Computed values

gas-phase SiH2Cl2 activation by IrCl3 through oxidative addition to yield Ir(SiH2Cl)Cl4
functional: ωB97M-V//ωB97X-D3(BJ)
remark: this method missed its lab check on transition metals' reaction enthalpies; a species has a lower, rearranged form; strong spin-orbit coupling is left out; an atom bridges the metal and another atom in the product
ΔH_r(T = 298 K): -7.5 kJ mol⁻¹
molar Gibbs energy change on reaction at 100 °C and a pressure of 1 bar: 58.3 kJ mol⁻¹
molar Gibbs energy change on reaction at 200 °C and a pressure of 1 bar: 76.5 kJ mol⁻¹
molar Gibbs energy change on reaction at 300 °C and a pressure of 1 bar: 94.6 kJ mol⁻¹
molar Gibbs energy change on reaction at 400 °C and a pressure of 1 bar: 112.5 kJ mol⁻¹

gas-phase reaction Ru(C2H5)Cp(CO)2 + Si(OH)(OSiH3)3 → Ru(OSi(OSiH3)3)Cp(CO)2 + C2H6, second reactant: a molecular model of a lone silanol; surface modeled: silica
functional: ωB97M-V//ωB97X-D3(BJ)
remark: not checked against measurements
ΔH_r(T = 298 K): -32.1 kJ mol⁻¹
molar Gibbs energy change on reaction at 100 °C and a pressure of 1 bar: -9.3 kJ mol⁻¹
molar Gibbs energy change on reaction at 200 °C and a pressure of 1 bar: -2.5 kJ mol⁻¹
molar Gibbs energy change on reaction at 300 °C and a pressure of 1 bar: 4.4 kJ mol⁻¹
molar Gibbs energy change on reaction at 400 °C and a pressure of 1 bar: 11.5 kJ mol⁻¹

gas-phase ligand-exchange reaction RuF5 + AlI3 → RuF4I + AlFI2
functional: r2SCAN-D4//ωB97X-D3(BJ)
remark: not checked against measurements
ΔH_r(T = 298 K): -141.5 kJ mol⁻¹

the gas-phase ligand exchange Co(CH2CHCH2)(CO)3 + Al(C2H5)3 → Co(C2H5)(CO)3 + Al(CH2CHCH2)(C2H5)2
functional: r2SCAN-D4//ωB97X-D3(BJ)
remark: not checked against measurements
ΔH_r(T = 298 K): 64.0 kJ mol⁻¹

gas-phase ligand exchange Ru(EtCp)(dmpd) + AlCl3 → Ru(EtCp)Cl + Al(dmpd)Cl2, dmpd: 2,4-dimethylpentadienyl
functional: PBE0-D3(BJ)//ωB97X-D3(BJ)
remark: not checked against measurements
ΔH_r(T = 298 K): 161.4 kJ mol⁻¹

gas-phase reaction CH3CH2N(CH3)CH3 → CH3CH2NCH3 + CH3
functional: r2SCAN-D4//PBE0-D3(BJ)
remark: not checked against measurements
ΔH_r(T = 298 K): 284.4 kJ mol⁻¹

bimolecular gas-phase abstraction step CH3 + SiCl(CH3)3 → CH4 + SiCl(CH2)(CH3)2
functional: PBE0-D3(BJ)//ωB97X-D3(BJ)
ΔH_r(T = 298 K): -12.9 kJ mol⁻¹

bimolecular gas-phase abstraction step CH3 + B(CH3)3 → CH4 + B(CH2)(CH3)2
functional: CCSD(T)//ωB97X-D3(BJ)
ΔH_r(T = 298 K): -35.9 kJ mol⁻¹

gas-phase abstraction Sc(MeCp)3 + OH → Sc(cyclo[C(CH2)CHCHCHCH])(MeCp)2 + H2O
functional: ωB97M-V//ωB97X-D3(BJ)
remark: this method missed its lab check on transition metals' reaction enthalpies
ΔH_r(T = 298 K): -140.0 kJ mol⁻¹
molar Gibbs energy change on reaction at 100 °C and a pressure of 1 bar: -142.6 kJ mol⁻¹
molar Gibbs energy change on reaction at 200 °C and a pressure of 1 bar: -143.6 kJ mol⁻¹
molar Gibbs energy change on reaction at 300 °C and a pressure of 1 bar: -144.7 kJ mol⁻¹
molar Gibbs energy change on reaction at 400 °C and a pressure of 1 bar: -145.8 kJ mol⁻¹

gas-phase ligand exchange WH2Cp2 + SiH2I2 → WHCp2I + SiH3I
functional: PW6B95-D3(BJ)//ωB97X-D3(BJ)
remark: not checked against measurements
ΔH_r(T = 298 K): -14.5 kJ mol⁻¹

protolytic ligand substitution of Ta(CH3)3Cl2(g) with CH3C(O)OH(g) that produces Ta(CH3C(O)O)(CH3)3Cl(g) and releases HCl(g)
functional: CCSD(T)//ωB97X-D3(BJ)
remark: the same calculation in ωB97M-V missed its lab check on transition metals' reaction enthalpies
ΔH_r(T = 298 K): -2.9 kJ mol⁻¹

protolytic ligand substitution of TaBr5(g) with (CH3)3CNH2(g) that produces Ta((CH3)3CNH)Br4(g) and releases HBr(g)
functional: r2SCAN-D4//ωB97X-D3(BJ)
remark: the same calculation in ωB97M-V missed its lab check on transition metals' reaction enthalpies
ΔH_r(T = 298 K): 16.7 kJ mol⁻¹